Compound & Case & Theory & Remark & Result \\
\hline
polar o-phase (Pca21) ZrO$_2$ (011) film with 8 layers of metal ions and vacuum on both sides & polar axis c, with 3 × (O replaced by NH) on each face per 38 Å² cell & r2SCAN on r2SCAN+rVV10 geometries & not checked against measurements; includes the effect of the field from its faces' net charge; the bare film is only metastable & substitution energy relative to the clean slab, per O replaced by NH, with NH$_3$ as reactant and H$_2$O as by-product (negative if exothermic) 1.000 eV \\
isolated slab with 8 metal-atom layers built from bulk P42/nmc Hf$_{0.5}$Zr$_{0.5}$O$_2$ in the (110) orientation & indexed on a 3.6 × 3.6 × 5.2 Å cell, Hf and Zr in alternate planes, with 2 H2O taken up on each face per 26 Å² cell & r2SCAN+rVV10 & this method missed its lab check; the bare film is only metastable; it may have no barrier to the lower form; only metastable & binding energy per adsorbed H$_2$O relative to the pristine film (negative for favorable binding) -1.883 eV \\
a free-standing (111) film of 5 cation layers cut from polar orthorhombic (Pca21) HfO2 & polar axis c, with 1 × (O replaced by N on the positive face and O replaced by F on the negative face) per 45 Å² cell & one-shot HSE06 on r2SCAN+rVV10 orbitals and geometries & not checked against measurements & energy change from the bare film (per pair of charges put on the faces, taking up HF and NH3 and giving off H2O, negative if favorable) -0.103 eV; Δ(E$_{vac}$ − E$_{VBM}$) relative to the bare film (bulk VBM, mean of the two faces) -0.28 eV \\